Calculated properties

At the GGA-PBEsol level, Al5BN6 (R3) shows a CBM effective mass of 0.35 m₀.
According to PBE+D3(BJ), Ge1 Hf1 O8 Ti2 (Pmm2) has a CBM effective mass of 0.56 m₀.
According to PBE+D3+SOC, Cd2 Ge1 O6 Sn1 (R3) has a CBM effective mass of 0.13 m₀.
At the r²SCAN level, Au1 C2 N2 Na1 (R-3) (biaxially strained by +0.5% in the (0001) plane) shows a CBM effective mass of 0.27 m₀.
At the DFT-LDA level, Hf1 O6 Sr2 Ti1 (Amm2) (biaxially strained by +3% in the (001) plane) (remark: doubtful: the differences between the cells may be largely numerical noise or rounding) shows a CBM effective mass of 2.42 m₀.
According to GGA-PBE, Ga1 In1 N4 Sc2 (R3m) (biaxially strained by -1.5% in the (0001) plane) has a CBM effective mass of 0.22 m₀.
According to DFT-LDA, SnO (Cmc21) (at 2 GPa) (remark: doubtful) has a CBM effective mass of 0.21 m₀.
According to GGA-PBE, LiHTaNbO6 (R3) (remark: doubtful) has a CBM effective mass of 1.74 m₀.
According to GGA-PBEsol, Cu2ZnHfSe4 (I-4) (+2% uniaxial strain along [001], other dimensions held) has a CBM effective mass of 0.51 m₀.
According to rev-vdW-DF2, Cd1 Mg1 O4 Pb2 (P4mm) has a CBM effective mass of 0.69 m₀.
At the r²SCAN level, Cr4S3Se3 (R3) (+1.6% uniaxial strain along [0001], other dimensions held) (remark: doubtful) shows a CBM effective mass of 0.36 m₀.
According to GGA-PBEsol, Hf3 O8 Sn1 (Pmm2) (uniaxial strain ε = +1% along [100]) has a CBM effective mass of 0.43 m₀.
At the PBE+D3(BJ) level, Al2 O6 Si1 Zn1 (P-3m1) (4.5 GPa) shows a CBM effective mass of 0.43 m₀.
According to RPBE, Sc2ZnSiO6 (P-6m2) has a CBM effective mass of 0.59 m₀.
According to DFT-LDA, Hf1 O8 Ti3 (P2/m) (biaxially strained by -1% in the (100) plane) (remark: doubtful) has a CBM effective mass of 0.91 m₀.
At the PW91 level, hexagonal CdTe shows a CBM effective mass of 0.05 m₀. As measured, CdTe (cubic, F-43m) has an electron mass of 0.096 m_e.
At the DFT-LDA level, Cd3 S3 Se1 Zn1 (Imm2) shows a CBM effective mass of 0.09 m₀.
At the GGA-PBEsol level, orthorhombic CrVO<sub>4</sub> ((010) biaxial strain, ε<sub>∥</sub> = +2.4%, ε<sub>⊥</sub> = 0) (remark: not the ground state; doubtful) shows a CBM effective mass of 0.99 m₀.
At the r²SCAN level, Al1 Au1 O2 (R-3m) shows a CBM effective mass of 0.54 m₀.
At the GGA-PBEsol level, Cd2 Pb2 S5 Sn1 (R3m) (remark: doubtful) shows a CBM effective mass of 0.19 m₀.
According to GGA-PBEsol, Hf2 O8 Si1 Sn1 (Imm2) has a CBM effective mass of 0.38 m₀.
According to optB88-vdW, O8 Si1 Sn3 (R-3) (biaxially strained by +1% in the (0001) plane) has a CBM effective mass of 0.12 m₀.
At the r2SCAN+rVV10 level, 2H-MoTe<sub>2</sub> ([1-100] axis strained by +3.6%, remaining dimensions unchanged) shows a CBM effective mass of 0.76 m₀.
According to r²SCAN, Cl3 Y1 (P6<sub>3</sub>/m) (2 GPa) has a CBM effective mass of 1.06 m₀.
At the rev-vdW-DF2 level, ScBAlN3 (P3m1) (remark: doubtful) shows a CBM effective mass of 2.24 m₀.
According to PBE+D3, Al3 As2 P1 (Imm2) (uniaxial strain ε = -0.5% along [010]) (remark: doubtful) has a CBM effective mass of 0.32 m₀.
At the GGA-PBEsol level, Mo3 S3 Se5 W1 (P3m1) (biaxially strained by -2.4% in the (0001) plane) (remark: doubtful: the gap is so narrow that the bands may be inverted) shows a CBM effective mass of 0.56 m₀.
At the r²SCAN level, YAlN2 (P3m1) shows a CBM effective mass of 0.32 m₀.
At the DFT-LDA level, Al1 In1 N2 (Cm) (biaxially strained by +1.5% in the (001) plane) shows a CBM effective mass of 0.16 m₀.
At the SCAN level, Hf1 O4 Sn1 (Cmmm) shows a CBM effective mass of 0.34 m₀.
At the GGA-PBEsol level, Cd2Sb2O7 (Fd-3m) (+2% uniaxial strain along [001]) (remark: doubtful: the differences between the cells may be largely numerical noise or rounding) shows a CBM effective mass of 0.18 m₀.
According to r²SCAN, O7 Se1 Zr4 (Pmm2) (remark: doubtful) has a CBM effective mass of 0.78 m₀.